Calculated properties

## B substituting for Si at the coincidence interface of C54 TiSi2(001) with N-terminated TiN(111), one solute atom per 1.38 nm², matched at 7:19 surface cells, rotated by 4.2°, TiN strained by -3.1% and -3.6%, with a the shortest axis and c the longest
DFT (r2SCAN) results
remark: not checked against measurements; an idealized interface, with no sites tried inside the TiN; the solute relaxes over 1 Å off that site
energy of the solute at its most stable segregation site minus that on a substitutional site in bulk TiSi2: -1.81 eV

## Ru_Ti at the coincidence-site interface between C54 TiSi2(001) and bcc-Ta(110), 1 solute atom per 1.18 nm², 6:15 surface cell match, 10.7° rotation, Ta strained by 1.6% and 0.2%, a < b < c setting
RPBE results
remark: not checked against measurements; an idealized interface, with no sites tried inside the Ta
energy of the solute at its most stable segregation site minus that on a substitutional site in bulk TiSi2: -0.74 eV

## W occupying an interfacial Ti site in the coherent C54 TiSi2(001)/O-terminated α-quartz SiO2(0001) heterostructure, area per solute 0.59 nm², commensurate at 1:1 surface cells, twist angle of 0.1°, in-plane strains of -2.9% and -3.4% in SiO2, lattice axes labelled a < b < c
RPBE results
remark: not checked against measurements; an idealized interface, with no sites tried inside the SiO2
energy of the solute at its most stable segregation site minus that on a substitutional site in bulk TiSi2: 0.16 eV